{"compound": "LiSbO3", "space_group": "R-3", "system": "temperature: 300, carriers: electrons, doping: 19", "method": "AMSET in r²SCAN", "mobility of electrons at 300 K by AMSET [cm²/(V s)]": 98, "Seebeck coefficient with 10¹⁹ electrons per cm³ at 300 K by AMSET [μV/K]": -165, "peak power factor with electrons at 300 K by AMSET [μW/(cm K²)]": 3.4}